Computed values

When interstitial H (H_i) in diamond cubic silicon (charge +1, D3d symmetry, atom: the defect's H, with 2 Si as neighbours) is calculated with r2SCAN, the ∠(Si–H–Si) is 180 deg.